DFT results

Compound & Space group & Functional & Remark & Highest-frequency Γ mode without LO–TO splitting [cm^-1] \\
\hline
ordered In$_{0.5}$GaAl$_{0.5}$O$_{3}$ & C2/c, #15 & PBEsol & without LO-TO splitting & 738 \\
Ta$_{2}$Fe$_{3}$Ga & P6$_{3}$/mmc, #194 & SevenNet-l3i5 (machine-learned potential) & without LO-TO splitting & 328 \\
Mn$_{4}$FeNi$_{5}$ & C2/m, #12 & PBEsol & without LO-TO splitting & 280 \\
MgScZr & P4/nmm, #129 & PBEsol & without LO-TO splitting & 245 \\
WPd$_{4}$Au & Pmmm, #47 & PBEsol & without LO-TO splitting & 234 \\
KAg$_{2}$SbSe$_{4}$ & I$\bar{4}$2m, #121 & PBEsol & without LO-TO splitting & 240 \\
RbSr$_{2}$TaO$_{5}$ & Immm, #71 & PBEsol & without LO-TO splitting & 696 \\
La$_{2}$RhAl$_{4}$Ge$_{2}$ & I4/mmm, #139 & PET-OMAD-S (machine-learned potential) & without LO-TO splitting & 358 \\